Simulation summary

SrNi2Ga5 in Immm by PBEsol (remark: without LO-TO splitting) => top zone-centre optical mode 318 1/cm
Sc2Ag in I4/mmm by MACE-MPA-0 (machine-learned potential) (remark: without LO-TO splitting) => top zone-centre optical mode 166 1/cm
Ag8Sn in I4/mmm by PET-OMAD-S (machine-learned potential) (remark: without LO-TO splitting) => top zone-centre optical mode 151 1/cm
Sr2ScRuO6 in P4/mmm by SevenNet-0 (machine-learned potential) (remark: without LO-TO splitting) => top zone-centre optical mode 692 1/cm
LiAg3HfTe4 in P-43m by r²SCAN (remark: without LO-TO splitting) => top zone-centre optical mode 221 1/cm
CBrN in Pmmn, under an applied pressure of 1.5 GPa by r²SCAN+D3(BJ) (remark: without LO-TO splitting) => top zone-centre optical mode 2249 1/cm
RbLiSe in P4/nmm by PBEsol (remark: without LO-TO splitting) => top zone-centre optical mode 358 1/cm
MgHg2Zn2Se5 in C2221 by PET-OMat-S (machine-learned potential) (remark: without LO-TO splitting) => top zone-centre optical mode 276 1/cm
Ba2Co3Sb2O2 in I4/mmm by PET-OMat-S (machine-learned potential) (remark: doubtful: it relaxed to a cell whose proportions differ from the given one's by over 8%; without LO-TO splitting) => top zone-centre optical mode 507 1/cm
SrY3Mg4 in P4/mmm by r²SCAN (remark: without LO-TO splitting) => top zone-centre optical mode 218 1/cm
CoNi4 in Immm by PET-OMat-S (machine-learned potential) (remark: without LO-TO splitting) => top zone-centre optical mode 270 1/cm
Zr4C3O in R-3m by SevenNet-0 (machine-learned potential) (remark: without LO-TO splitting) => top zone-centre optical mode 615 1/cm
TaNb2TiCo8 in P3m1 by MACE-MPA-0 (machine-learned potential) (remark: without LO-TO splitting) => top zone-centre optical mode 315 1/cm
Zn3HfSe2Br6 in P21/c by PET-OMat-S (machine-learned potential) (remark: without LO-TO splitting) => top zone-centre optical mode 267 1/cm
VMoB2 in Amm2 by SevenNet-0 (machine-learned potential) (remark: without LO-TO splitting) => top zone-centre optical mode 606 1/cm
Mg3LaPr2Ag3 in Amm2 by SevenNet-l3i5 (machine-learned potential) (remark: without LO-TO splitting) => top zone-centre optical mode 197 1/cm